Simulation summary

- AuAlS2 in C2/c: r²SCAN average distance from S to its 4 nearest neighbors 2.397 Å
- ordered CuIn0.5Ga0.5Se0.5S1.5 in Cm: r²SCAN average distance from S to its 4 nearest neighbors 2.349 Å, average distance from Se to its 4 nearest neighbors 2.471 Å
- CdHg2TeSSe in P21: r²SCAN average distance from S to its 4 nearest neighbors 2.574 Å, average distance from Te to its 4 nearest neighbors 2.830 Å
- Mg2Zn2S3O in Cm: r²SCAN average distance from S to its 4 nearest neighbors 2.373 Å, average distance from O to its 4 nearest neighbors 2.066 Å
- ordered Mg0.5Cd0.5Te0.25S0.75 in Cm: r²SCAN average distance from S to its 4 nearest neighbors 2.523 Å, average distance from Te to its 4 nearest neighbors 2.762 Å
- ordered ZnSe0.5S0.25Te0.25 in Cm: r²SCAN average distance from S to its 4 nearest neighbors 2.390 Å, average distance from Se to its 4 nearest neighbors 2.468 Å
- MgSbS2I in C2/m: r²SCAN average distance from S to its 4 nearest neighbors 2.698 Å